Simulation summary

monoclinic AsBa2Ge2P3 in C2, no. 5 was studied in r²SCAN (remark: doubtful), where its me* equals 0.35 mₑ.

Within HSE06, the (100) surface plane of tetragonal Hf3Si2 in P4/mbm, no. 127 (14.0 Å film) (remark: doubtful: it includes the strain energy of another functional's geometry) is found to have a surface energy γ of 2.50 J/m².

Within AM05, the (010) surface plane of monoclinic CdHK2Sb in P21/m, no. 11 (9.6 Å film) (remark: doubtful: it includes the strain energy of another functional's geometry) is found to have a surface energy γ of 0.34 J/m².

Gallium substituting for zinc (site 1 of 5) in hexagonal CuZn15 in P-6m2, no. 187 (1 in 45) was studied in r²SCAN, where its unit cell dimension a equals 5.377 Å, its c lattice constant equals 8.877 Å, its mean distance between the dopant and its 12 nearest neighbours equals 2.738 Å and its volumetric strain based on volume per atom equals 0.634 %.